wurtzite GaN (P63mc), interstitial Pt, net spin 0 μB at charge +4 and 1 μB at charge +3 by HSE06 (remark: one charge is never the lowest (negative U); the carrier changes its orbital on the way; such barriers missed their lab check, and real ones can be far lower) -> electron capture barrier from Marcus theory (initial charge state +4) 1.10 eV, Eb,p (classical, CC diagram, q = +3 before capture) 0.15 eV, hole capture barrier from Marcus theory (initial charge state +3) 0.14 eV
monoclinic HfO2 (P21/c), P on Hf's site, net spin 0 μB at charge +1 and 1 μB at charge 0, in a metastable form at charge +1 by HISS (remark: one charge is never the lowest (negative U); the carrier changes its orbital on the way; one vibration describes it poorly; the host also self-traps holes; from an extrapolated curve; such barriers missed their lab check, and real ones can be far lower) -> hole capture barrier from Marcus theory (initial charge state 0) 0.00 eV
bixbyite In2O3, Mo_In center, on the In site with 6 O neighbours at a mean 2.19 Å, net spin 1 μB at charge +2 and 2 μB at charge +1, in a metastable form at charge +2 by DD-r2SCAN (remark: such barriers missed their lab check, and real ones can be far lower) -> electron capture barrier from Marcus theory (initial charge state +2) 0.00 eV
C (Fd-3m), Ni on C's site, net spin 3 μB at charge -1 and 2 μB at charge -2 by r²SCAN (remark: the carrier changes its orbital on the way; such barriers missed their lab check, and real ones can be far lower) -> electron capture barrier from Marcus theory (initial charge state -1) 0.01 eV
monoclinic ZrO2, Rh_Zr center, net spin 1 μB at charge -4 and 0 μB at charge -5, in a metastable form at charge -4 by HSE06 (remark: one charge is never the lowest (negative U); it has rearranged away from the named sites; one vibration describes it poorly; the host also self-traps holes; such barriers missed their lab check, and real ones can be far lower) -> hole capture barrier from Marcus theory (initial charge state -5) 1.70 eV
diamond cubic Si (Fd-3m), vacancy of Si next to interstitial Cl, net spin 0 μB at charge +1 and 1 μB at charge 0 by HISS (remark: may be a broken-symmetry spin state; other motions may carry the capture; such barriers missed their lab check, and real ones can be far lower) -> electron capture barrier from Marcus theory (initial charge state +1) 0.07 eV, hole capture barrier from Marcus theory (initial charge state 0) 0.46 eV
4H-SiC, Ti_Si-V_C associate, on the hexagonal site of C and the quasi-cubic site of Si, net spin 0 μB at charge +2 and 1 μB at charge +1 by HISS (remark: such barriers missed their lab check, and real ones can be far lower) -> electron capture barrier from Marcus theory (initial charge state +2) 2.40 eV, Eb,p (classical, CC diagram, q = +1 before capture) 0.25 eV, hole capture barrier from Marcus theory (initial charge state +1) 0.25 eV
low quartz (SiO2), S_O-V_O associate, net spin 1 μB at charge -1 and 0 μB at charge -2, in a metastable form at charge -2 by r²SCAN (remark: the same atoms are lower as another defect; one charge would lose its carrier to a band; from an extrapolated curve; such barriers missed their lab check, and real ones can be far lower) -> electron capture barrier from Marcus theory (initial charge state -1) 0.63 eV